Simulation summary

reaction RhF₆(g) + 3/2 SiH₄(g) → Rh(s) + 3/2 SiF₄(g) + 3 H₂(g); ωB97M-V with measured sublimation enthalpies (remark: this method missed its lab check); ΔHr at 298 K: -18.61 eV
reaction Ru(acac)2(CO)2(g) → Ru(s) + 3 C2H2(g) + 6 CO(g) + 4 H2(g), acac: acetylacetonate; ωB97M(2) with measured sublimation enthalpies (remark: the same calculation in ωB97M-V missed its lab check); ΔHr at 298 K: 12.22 eV
the reaction Mo(CH2CHCH2)4(g) + 8 O3(g) → Mo(s) + 12 CO2(g) + 10 H2(g); ωB97M(2) with measured sublimation enthalpies (remark: the same calculation in ωB97M-V missed its lab check); ΔHr at 298 K: -65.88 eV
reaction MoO2Cl2(g) + 5 SiH2I2(g) → MoSi2(s) + SiCl2(g) + 2 SiO(g) + 5 H2(g) + 5 I2(g); ωB97M-V with measured sublimation enthalpies and rev-vdW-DF2's formation energy of the solid (remark: this method missed its lab check); ΔHr at 298 K: 6.80 eV